a Si vacancy near the interface of SiO2 on Si(111), 0.7 Å into the Si from interface 2, at a site bonded to 1 O + 3 Si; r²SCAN (remark: one site in one model; one charge is only metastable; the same calculation in HSE06 missed its lab check); -1/-2 trap level above the silicon valence band edge 1.11 eV